First-principles data

BS2 (boron disulfide) in P21/c, vacancy on the B sublattice (V_B), Wyckoff 4e, x = 0.02, y = 0.13, z = 0.25 by r²SCAN+rVV10 with HSE06 band edges -> zero-phonon line (ZPL) for electron capture at q = 0 1.84 eV, Franck-Condon shift dFC for capture of an electron by a center of charge 0 0.47 eV, average phonon energy ⟨ħω⟩ for electron trapping at a defect of charge 0 36 meV, HR factor S, lower limit (e⁻ capture, charge state 0) 13.2, classical electron capture barrier for charge state 0 1.01 eV, peak photon energy emitted if electron capture by the 0 charge state is radiative 1.38 eV
ZnMgSe2 in I-42d, vacancy on the Mg sublattice (V_Mg) by r²SCAN+rVV10 with HSE06 band edges (remark: further charges may be stable) -> number of unpaired electrons in the +2 charge state 0.00, number of unpaired electrons in the -1 charge state 1, number of unpaired electrons in the -2 charge state 0.00
AgKO in I4/mmm, vacancy on the K sublattice (V_K) by r²SCAN with HSE06 band edges (remark: further charges may be stable) -> charge-state transition level (0/-) referenced to the VBM 0.84 eV, charge-state transition level (0/-) under the CBM 2.10 eV
(116)-oriented In2AgAsTe2 surface in I-4m2, In2AgAsTe2 termination above In2AgAsTe2, from the bulk band edges by hybrid DFT (HSE06) -> conduction band minimum below the vacuum level 4.75 eV
(011)-oriented Sc2TeS2 surface in Immm, S termination above Sc, from the bulk band edges by hybrid DFT (HSE06) -> conduction band minimum below the vacuum level 4.29 eV
(0001)-oriented PdSmSb surface in P63/mmc, half a plane of Sm termination above PdSb by DFT (r2SCAN) -> specific surface energy 1.18 J/m2
cubic Y2O3 in Ia-3, Ge on Y's site next to Zr on Y's site by hybrid DFT (HSE06) -> charge-state transition level (2+/0) referenced to the VBM 3.30 eV, charge-state transition level (2+/0) under the CBM 2.35 eV, charge-state transition level (0/-) referenced to the VBM 4.82 eV, charge-state transition level (0/-) under the CBM 0.84 eV, charge-state transition level (-/2-) referenced to the VBM 5.08 eV, charge-state transition level (-/2-) under the CBM 0.58 eV
spinel MgGa2O4 in Fd-3m, (110) surface, ending in half a plane of O over half a plane of Ga, half a plane of O and MgGaO2, from the bulk band edges by hybrid DFT (HSE06) -> conduction band minimum below the vacuum level 3.15 eV
WO2Cl2 (tungstyl chloride) in Pmc21, vacancy on the Cl sublattice (V_Cl) by r²SCAN+rVV10 with HSE06 band edges (remark: further charges may be stable) -> charge-state transition level (+/0) referenced to the VBM 2.27 eV, charge-state transition level (+/0) under the CBM 0.93 eV
two-layer pseudowollastonite (monocalcium silicate), Cl at the O position (Cl_O), 8f site at (0.23, 0.4, 0.39), most favorable growth conditions for the defect by r²SCAN with HSE06 band edges -> E_form at the VBM (q = +1) -1.74 eV, E_form at the VBM (q = 0) 3.42 eV, E_form at the VBM (q = -1) 7.56 eV
(11-1)-oriented Zn2Cd2Te3Se surface in C2, Se termination above CdZn, from the bulk band edges by r²SCAN+rVV10 -> conduction band minimum below the vacuum level 4.19 eV
PbBPO5 (lead borophosphate) in P3121, (10-10) face, O termination above O and PbP by DFT (r2SCAN) -> specific surface energy 0.45 J/m2